Calculated properties

MgSc2Hf intermetallic (R-3m), (11-20) face, 11.1-Å-thick slab by PBEsol -> calculated band gap 0.0 eV
polonium(IV) iodide (P-1), selenium on the iodine site (SeI) (2-fold site), 1 out of 24 by r2SCAN+D3(BJ) -> substitution energy 1.6 eV
Ti5NiSb3 (P63/mcm) by r²SCAN -> lattice constant a 8.150 Å, lattice constant c 5.427 Å
Cs3BP2 (C2/c), (110) face, 13.2-Å-thick slab by HSE06 -> calculated smallest direct gap 1.811 eV
HfRuNiSi2 (I-4m2) by MACE-MPA-0 (machine-learned potential) -> volume 15 Å³/atom
FePd8CuNi intermetallic (Cm) by PET-OMat-S (machine-learned potential) -> energy of formation -0.1 eV/atom
Bi2Sb4STe8 (Cm), sheet, 2 layers by r2SCAN+D3(BJ) -> calculated smallest direct gap 0.639 eV
VPd2Au2 intermetallic (I4/mmm), (110) face, 5.9-Å-thick slab by r2SCAN+SOC -> surface energy 1.6 J/m2
CoCu intermetallic (R-3m), (10-11) face, 6.4-Å-thick slab by HSE06 -> calculated band gap 0.0 eV
cubic cuprous nitride, silicon on the nitrogen site (SiN), 1 out of 8 by WC -> calculated gap between filled and empty levels 0.000 eV
LaBiO3 (lanthanum bismuth oxide) (P21/c), neutral vacancy on the bismuth sublattice (VBi), 40-atom simulation cell, with respect to the elemental phases by r²SCAN -> defect formation energy 3.1 eV
YRhPt2 intermetallic (P4/mmm), neutral platinum-on-yttrium antisite defect (PtY), simulation box of 32 atoms by PBEsol -> density of states within about 0.4 eV of the Fermi level 0.882 states/eV per atom
SrNi2Sb2 (strontium nickel antimonide) (P4/nmm) by PET-OMat-S (machine-learned potential) -> elastic constant C44 2.06 GPa, Poisson's ratio (Hill average) 0.426
NbNi3 (R-3m), (0001) surface, 12.8 Å film by HSE12 -> density of states within about 0.2 eV of the Fermi level 0.272 states/eV per atom
cotunnite hafnium dioxide, (010) face, 8.2-Å-thick slab by PBEsol -> electron affinity 3.3 eV; vs experiment: HfO2 (phase not stated): electron affinity 2.7 eV
W7Ni6 intermetallic (R-3m), (10-11) face, 8.1-Å-thick slab by r2SCAN+rVV10 -> surface energy 3.6 J/m2